DFT results

r2SCAN+rVV10 predicts that a-In–Zn–Al–Sn–O (19.5 at.% In, 12.5 at.% Zn, 5 at.% Al, 4.6 at.% Sn and 58.4 at.% O) (remark: a learned potential made the glass) has a density of 6.116 g/cm³, a Young's modulus of 109.503 GPa, a mean coordination of the cations of 5.086, a mean bond length of 2.065 Å and a formation energy of -1.891 eV/atom.